First-principles data

monoclinic HfO2 (P21/c), N on O's site next to Sc on Hf's site, charge -1, spin 1/2, on the O site with 4 Hf at a mean 2.20 Å, about C1 symmetry, nucleus: O with 3 Hf at 2.11 to 2.23 Å and 1 Sc at 2.22 Å, 2.75 Å from the atom with the most spin; HSE06 (remark: this charge is never the stable one); ¹⁷O Fermi contact term: -9.25 MHz; ¹⁷O anisotropic hfi parameter (A∥ − a)/2: -4.69 MHz; oxygen-17 quadrupole coupling constant (QCC): -0.78 MHz; quadrupole asymmetry parameter: 0.79; net unpaired spin inside the atomic Voronoi polyhedron: 0.026 electrons; s-orbital spin population in the atom's PAW sphere: 0.001 electrons
monoclinic ZrO$_{2}$ (P2$_{1}$/c), W substituting for Zr (WZr), charge -1, spin 3/2, about C1 symmetry, nucleus: O with 3 Zr at 2.13 to 2.28 Å and 1 W at 2.20 Å, 2.2 Å from the atom with the most spin; PBEsol on HSE06 geometries; ¹⁷O Fermi contact term: -2.28 MHz; ¹⁷O anisotropic hfi parameter (A∥ − a)/2: 1.51 MHz; oxygen-17 quadrupole coupling constant (QCC): -1.29 MHz; net unpaired spin inside the atomic Voronoi polyhedron: 0.083 electrons